Simulation summary

r²SCAN run on Sc₅TaRh₆ (Cmmm, No. 65) finished: bulk modulus = 154 GPa
r²SCAN run on Mg₄CrRh₅ (P4/mmm, No. 123) finished: bulk modulus = 138 GPa
r2SCAN+rVV10 run on C3H4Cl2CuN2S (P21/c) finished: bulk modulus = 21 GPa
r2SCAN+U run on MnRhTaO₆ (P4₂nm, No. 102) finished: bulk modulus = 246 GPa